We ran HSE06 on r²SCAN geometries on a Zn atom (bonded to 3 O; to 4 O without the defect; 1.83 Å from the defect) at an O vacancy (charge 0; the missing O was bonded to 1 In, 1 Ga and 2 Zn; nearest metals Zn at 1.8 Å, Ga at 1.9 Å, In at 2.0 Å, Zn at 2.5 Å and Zn at 3.7 Å) in a-InGaZnO4 model prepared by cooling at 270 K/ps (remark: such values missed their lab check; a learned potential made the glass) and found that its nuclear quadrupole coupling constant C_Q of ⁶⁷Zn is -19.9 MHz.